When Mn(PO<sub>4</sub>)F in P-1, no. 2 is calculated with r²SCAN+U, the elastic shear modulus is 58.1 GPa, the Young's modulus E is 141 GPa, the lateral contraction ratio ν is 0.21, the crystal density is 3.59 g cm⁻³, the bulk modulus (K) is 77.2 GPa and the A^U is 1.8. When Ti3NiAl2C in Fd-3m is calculated with r²SCAN, the elastic shear modulus is 115 GPa, the Young's modulus E is 282 GPa, the lateral contraction ratio ν is 0.22, the crystal density is 4.80 g cm⁻³, the bulk modulus (K) is 169 GPa and the A^U is 0.03. When BaFeAl<sub>3</sub> in Pm-3m, no. 221 is calculated with r²SCAN, the elastic shear modulus is 54.6 GPa, the Young's modulus E is 124 GPa, the lateral contraction ratio ν is 0.14, the crystal density is 4.31 g cm⁻³, the bulk modulus (K) is 56.6 GPa and the A^U is 0.73. When Ti<sub>2</sub>CoB<sub>2</sub> in Cmmm, no. 65 is calculated with r²SCAN, the elastic shear modulus is 165 GPa, the Young's modulus E is 391 GPa, the lateral contraction ratio ν is 0.19, the crystal density is 5.59 g cm⁻³, the bulk modulus (K) is 208 GPa and the A^U is 0.24. We ran r²SCAN on Ba<sub>8</sub>Ag in I4/mmm, no. 139 and found that its elastic shear modulus is 5.5 GPa, its Young's modulus E is 13.7 GPa, its lateral contraction ratio ν is 0.25, its crystal density is 3.91 g cm⁻³, its bulk modulus (K) is 9.0 GPa and its A^U is 0.55. When B19 MoRh is calculated with r²SCAN, the elastic shear modulus is 138 GPa, the Young's modulus E is 356 GPa, the lateral contraction ratio ν is 0.29, the crystal density is 11.4 g cm⁻³, the bulk modulus (K) is 287 GPa and the A^U is 0.25. We ran r²SCAN on CaRh4Ga2Si in R-3m and found that its elastic shear modulus is 41.4 GPa, its Young's modulus E is 107 GPa, its lateral contraction ratio ν is 0.29, its crystal density is 8.36 g cm⁻³, its bulk modulus (K) is 51.8 GPa and its A^U is 3.2. When Ti<sub>8</sub>Al<sub>2</sub>C<sub>3</sub>N<sub>3</sub> in P-3m1, no. 164 is calculated with r²SCAN, the elastic shear modulus is 152 GPa, the Young's modulus E is 362 GPa, the lateral contraction ratio ν is 0.19, the crystal density is 4.59 g cm⁻³, the bulk modulus (K) is 195 GPa and the A^U is 0.03.